Simulation summary

We ran r²SCAN with HSE06 band edges on N in an interstitial position in B-Ta2O5 and found that its unpaired electron count at charge +3 is 0.00, its unpaired electron count at charge +1 is 0.00, its unpaired electron count at charge 0 is 1, its unpaired electron count at charge -1 is 0.00 and its unpaired electron count at charge -3 is 0.00. We ran r²SCAN+rVV10 on hole self-trapping in ordered InAs0.5P0.5 (space group I-42d) (remark: no self-trapped carrier was found) and found that its self-trapping energy is 0.00 eV. When a configurationally random alloy of MgV0.75Al1.25O4 (space group I41/amd) is calculated with HSE06, the calculated bandgap is 2.88 eV. We ran r²SCAN+rVV10 with HSE06 band edges on a missing Mo atom in ordered W0.5Mo0.5Se2 (space group P-6m2) and found that its unpaired electron count at charge +1 is 3 and its unpaired electron count at charge -1 is 3. We ran DD-RSH-CAM on N incorporated on the O sublattice in Ba4PtTi2O10 (space group Cmce) (on the 16g position, fractional coordinates 0.23, 0.11, 0.96) and found that its (+/0) CTL above the VBM is 1.81 eV, its (+/0) CTL below the CBM is 3.35 eV, its (0/−) CTL above the VBM is 2.80 eV and its (0/−) CTL below the CBM is 2.36 eV. We ran r²SCAN+rVV10 on ordered Sn0.5Ge0.5Se (space group Pmc21) and found that its monolayer thickness between outermost atomic centers is 2.77 Å, its interlayer spacing in the crystal is 5.59 Å and its shortest interlayer contact distance d_min is 3.37 Å. When Ba vacancy in BaPt2P3 (space group P21/c) (in the growth that favours it most) is calculated with r²SCAN with HSE06 band edges (remark: further charges may be stable), the defect formation energy at mid-gap is 1.38 eV. We ran r2SCAN on a (10-11)-oriented surface of MoRu3 (space group P63/mmc) (outermost layer 2 Ru, subsurface MoRu) and found that its surface energy σ is 3.07 J/m².